Computed values

Q: What does LDA give for a bilayer of MoSSe (Se-Mo-S from the bottom) on MoSSe (S-Mo-Se from the bottom) sliding from AbA BaB to AbA CbC stacking (stacking written from the bottom layer up, anion sites capitalized) (remark: not checked against measurements; the LDA lacks long-range dispersion)?
A: The interlayer E_b (AbA BaB) is 13.64 meV/Å^2.

Q: What does unimolecular rate theory on PBE0-D3(BJ) give for gaseous Ir(C2H4)2Cp (N2 bath gas at 100 Pa, reactant at 10 Pa) (remark: the same calculation in ωB97M-V missed its lab check on main-group rates)?
A: The log10 of an upper bound on the total one-step unimolecular decomposition rate in s⁻¹ at 100 °C is -10.8, the log10 of an upper bound on the total one-step unimolecular decomposition rate in s⁻¹ at 200 °C is -4.6, the log10 of an upper bound on the total one-step unimolecular decomposition rate in s⁻¹ at 300 °C is -0.6, the log10 of an upper bound on the total one-step unimolecular decomposition rate in s⁻¹ at 400 °C is 2.2 and the temperature at which the maximum estimate of the total one-step unimolecular dissociation rate reaches 0.01 s⁻¹ is 260 °C.

Task: estimate the r2SCAN-D4//ωB97X-D3(BJ) result for the ligand redistribution SiH(CH3)3(g) + BH3(g) → SiH2(CH3)2(g) + BH2CH3(g) (remark: not checked against measurements).
Answer: 298 K reaction enthalpy -13.8 kJ/mol

Task: estimate the r2SCAN-D4//ωB97X-D3(BJ) result for the gas-phase dissociative ionization e⁻ + TaHCl4 → TaCl4 + H⁺ + 2 e⁻ (remark: not checked against measurements).
Answer: thermodynamic energy threshold E_thr at 0 K 16.10 eV

Q: What does HSE06 on r2SCAN geometries give for a Zn atom (bonded to 4 O; 2.28 Å from the defect) at interstitial H (charge +1; as a hydroxyl; nearest metals Ga at 2.3 Å, Zn at 2.3 Å, Ga at 2.4 Å, Ga at 2.6 Å and Zn at 2.8 Å) in amorphous Ga-Zn mixed oxide with a molar Ga-to-Zn ratio of 1:1 (remark: such values missed their lab check; a learned potential made the glass; the sign means little, as η is near 1)?
A: The C_Q(⁶⁷Zn) is 16.1 MHz.

Task: estimate the HSE06 on r2SCAN geometries result for an O vacancy (charge +1; the missing O was bonded to 2 In, 1 Ga and 1 Zn; nearest metals In at 1.8 Å, In at 2.1 Å, Ga at 2.1 Å, Zn at 2.7 Å and In at 3.1 Å) in non-crystalline InGaZnO4 (remark: not checked against measurements; a learned potential made the glass).
Answer: In, Ga and H hyperfine-induced ESR width (SD of the full spectrum about its centre) 299.8 mT, second-moment width √M_2 of the full In, Ga and H ESR hyperfine envelope omitting the nucleus with the largest share of M_2 133.6 mT and spin-density participation ratio normalised to a cell of about 170 atoms 0.051

Task: estimate the HISS result for Hf-site Re (ReHf) in baddeleyite-type HfO2 (net spin moment: 1 μB for charge -4, 0 μB for charge -5) (remark: an unsure charge correction).
Answer: mass-weighted atomic displacement between the relaxed -4 and -5 charge states 2.36 amu^½ Å and ΔR_max between charge states -4 and -5 0.13 Å

Q: What does scalar-relativistic r2SCAN give for a free pair of neutral niobium and cesium atoms (energetically most favorable electronic state identified)?
A: The energy of the highest occupied orbital at an internuclear distance of 0.35 Å is -4.89 eV, the energy of the highest occupied orbital at an internuclear distance of 0.4 Å is -4.53 eV, the energy of the highest occupied orbital at an internuclear distance of 0.45 Å is -3.78 eV, the energy of the highest occupied orbital at an internuclear distance of 0.5 Å is -4.18 eV, the energy of the highest occupied orbital at an internuclear distance of 0.6 Å is -2.89 eV and the energy of the highest occupied orbital at an internuclear distance of 0.7 Å is -3.13 eV.

Task: estimate the r²SCAN result for interstitial Pt in beta-Si3N4 [P63/m] (net spin 0 μB at charge +2 and 1 μB at charge +1) (remark: the spin is unsure).
Answer: mass-weighted atomic displacement between the relaxed +2 and +1 charge states 1.55 amu^½ Å and ΔR_max between charge states +2 and +1 0.17 Å

Q: What does r²SCAN give for interstitial F next to interstitial H in diamond-cubic Ge [Fd-3m] (at the measured lattice, charge 0, atom: Ge with 4 Ge at 2.43 to 2.45 Å, 4.9 Å from the defect)?
A: The ground-state Bader charge of Ge is -0.02 e and the change in Ge Bader charge relative to the perfect crystal is -0.02 e.

Q: What does HSE06 on r2SCAN geometries give for an O vacancy (charge +1; the missing O was bonded to 2 Ga and 2 Zn; nearest metals Ga at 1.8 Å, Zn at 2.0 Å, Zn at 2.2 Å, Ga at 2.3 Å and Ga at 3.2 Å) in amorphous Ga-Zn mixed oxide with a molar Ga-to-Zn ratio of 5:1 (remark: not checked against measurements; a learned potential made the glass; this form is never the stable one in HSE06)?
A: The In, Ga and H hyperfine-induced ESR width (SD of the full spectrum about its centre) is 104.2 mT, the second-moment width √M_2 of the full In, Ga and H ESR hyperfine envelope omitting the nucleus with the largest share of M_2 is 5.3 mT and the spin-density participation ratio normalised to a cell of about 170 atoms is 0.032.

Q: What does r2SCAN+rVV10//rev-vdW-DF2 give for the reaction Ir(Me-amd)* + H* → Ir* + HMe-amd* on Al/Ir-terminated IrAl(110) (HMe-amd: N,N'-dimethylacetamidine, Me-amd: N,N'-dimethylacetamidinate) (remark: this method puts whole depositions too far uphill)?
A: The ΔE_rxn (species adsorbed separately) is 0.72 eV.

Q: What does RPBE//rev-vdW-DF2 give for the reaction SiH2Cl* → SiH2* + Cl* on Ni/Si-terminated NiSi(010) (axes b < a < c) (remark: not checked against measurements)?
A: The ΔE_rxn (species adsorbed separately) is -0.59 eV.

Task: estimate the HSE06 result for a Si dangling bond (backed by three O) with P in place of the Si near the interface of SiO2 on the polar faces of 4H-SiC (4.6 Å into the amorphous SiO2 from interface 1, the Si face, (0001), of 4H-SiC against SiO2) (remark: one site in one model; shallow levels aren't counted).
Answer: thermodynamically stable charge state over the entire 4H-SiC band gap 0.00 e

Q: What does rev-vdW-DF2 give for CO* on Co(0001) (cell cross-section 0.85 nm^2)?
A: The work function of the adsorbate-covered surface at 1.2 per nm² is 5.57 eV, the q_Bader per adsorbate (average, 1.2 nm⁻²) is -0.48 e, the work function of the adsorbate-covered surface at 4.7 per nm² is 6.35 eV, the q_Bader per adsorbate (average, 4.7 nm⁻²) is -0.40 e, the work function of the adsorbate-covered surface at 7.1 per nm² is 6.74 eV and the q_Bader per adsorbate (average, 7.1 nm⁻²) is -0.39 e.

Q: What does PBEsol give for wurtzite-structure Al0.83Sc0.17N with 16.7% of its cation sites occupied by Lu (zero stress, single Al32Sc8Lu8N48 SQS, homogeneous polarization switching via the nonpolar h-BN-like phase) (remark: the same calculation in r2SCAN+rVV10 missed its lab check; real films switch at far lower fields)?
A: The homogeneous-switching coercive field from the path's steepest slope, forward is 12.6 MV/cm and the theoretical intrinsic coercivity from the steepest slope of the polarization-reversal path, backward is 14.0 MV/cm.